hexagonal barium rhenium hydride BaReH9 [P63/mmc] by r²SCAN, of the electrons alone, at long wavelengths → n 1.888, birefringence 0.065
tetragonal Sc2Ge2O7 [I-42d] by r²SCAN, of the electrons alone, at long wavelengths → n 2.096, birefringence 0.001; vs measured: Sc2Ge2O7 (C2/m): refractive index 1.847